Computed values

ScMgPdPt [P4mm, No. 99]; r²SCAN; N(EF) with SOC: 0.43 per eV per atom
Ba₃PtP [P2₁/c, No. 14]; r2SCAN+rVV10; N(EF) with SOC: 0.44 per eV per atom
Cu₄Au₅ [I4/mmm, No. 139]; r²SCAN; N(EF) with SOC: 0.28 per eV per atom
WRh₂Pt [Ama2, No. 40]; r²SCAN; N(EF) with SOC: 0.69 per eV per atom; cohesive energy Ec including the spin-orbit interaction: 6.08 eV atom⁻¹
SrAg₂ZnSn [Imm2, No. 44]; r²SCAN; N(EF) with SOC: 0.30 per eV per atom
Ca₂Au₂Hg₃ [Cmmm, No. 65]; r²SCAN; N(EF) with SOC: 0.38 per eV per atom
Au₂Al₂Sn [I4/mmm, No. 139]; r²SCAN; N(EF) with SOC: 0.39 per eV per atom
Y₄Ni₃Bi₈ [P-4m2, No. 115]; r2SCAN+rVV10; N(EF) with SOC: 0.50 per eV per atom
ZrRhSn [P-62m, No. 189]; r²SCAN; N(EF) with SOC: 0.22 per eV per atom
LaMgPt [P-62m]; r²SCAN; N(EF) with SOC: 0.78 per eV per atom; cohesive energy Ec including the spin-orbit interaction: 4.51 eV atom⁻¹
La₄GeTe₃ [I4/mmm, No. 139]; r2SCAN+rVV10; N(EF) with SOC: 0.44 per eV per atom
La2RhIr3Ge4 [P-4m2]; r²SCAN; N(EF) with SOC: 0.50 per eV per atom
Ta₄GaSiC₂ [P-6m2, No. 187]; r²SCAN; N(EF) with SOC: 0.31 per eV per atom
Hf₂Mn₂In [Cmmm, No. 65]; r²SCAN; N(EF) with SOC: 0.71 per eV per atom
Sc2HfAs2 [P4/mbm]; r²SCAN; N(EF) with SOC: 0.45 per eV per atom
Ta₅V₅Ga₆ [Pm, No. 6]; r²SCAN; N(EF) with SOC: 0.70 per eV per atom